- Cd4SSeTe2 (space group R3m, #160), +3% biaxial strain in the (0001) plane: PET-OMat-S+D3(BJ) (machine-learned potential) strain energy per atom 12.42 meV per atom, average in-plane normal stress (+ tensile, − compressive) 2.114 GPa
- K2Na6Mn5O10 (space group Cm): PBE+U net magnetization 0.7 μB per atom
- Hf2VN3 (space group P21/m, #11), no spin: revTPSS DOS within ~0.4 eV of EF 0.449 states/eV per atom
- InAlGa2P4 (space group Cm, #8): PBE cell volume per atom 22 Å3/atom
- L12 Fe3Pt (space group Pm-3m), at 3 GPa: AM05 DOS within ~0.2 eV of EF 1.138 states/eV per atom, mean carrier speed at the Fermi energy 2.997 10⁵ m/s, spin polarisation of the electronic states near the Fermi level -34.76 %, largest local spin magnetic moment μ_spin 2.567 Bohr magnetons; vs measured: Fe3Pt (ordered fcc, Pm-3m) at ambient pressure: ordered moment 2.7 μB (for Fe)
- W2Mo2S3Te5 (space group Pm, #6): optB88-vdW (remark: doubtful: it includes the strain energy of another functional's geometry) ΔHf -0.4 eV atom⁻¹
- TlCl (space group Fm-3m, #225), +1.5% shear strain between [110] and [001]: PBE (remark: doubtful) ε(0) 24; vs measured: unstrained TlCl (phase not stated): static permittivity 31.9 (at 1 MHz)
- MgCdSc4Se8 (space group F-43m, #216): PET-OMat-S (machine-learned potential) (remark: without LO-TO splitting) ω_max(Γ) 284 cm^-1
- Mg2Cd3HgTe6 (space group Cm, #8), +2% biaxial strain in the (100) plane: MACE-MPA-0 (machine-learned potential) cell volume per atom 37 Å3/atom
- GaN5O14 (space group I-4), +4.5% biaxial strain in the (001) plane, other dimensions held: r2SCAN+D3(BJ) theoretical VBM–CBM gap 1.8 eV
- PtFe (space group Pm-3m, #221): PBEsol (remark: not the ground state) DOS within ~0.2 eV of EF 1.394 states/eV per atom, mean carrier speed at the Fermi energy 3.166 10⁵ m/s, spin polarisation of the electronic states near the Fermi level -81.81 %, stiffness matrix element C11 119.8 GPa, stiffness matrix element C12 265.1 GPa, stiffness matrix element C44 98.71 GPa
- MgGeN2 (space group R-3m, #166), +2% biaxial strain in the (0001) plane: vdW-DF-C09 strain energy per atom 12.30 meV per atom, average in-plane normal stress (+ tensile, − compressive) 9.558 GPa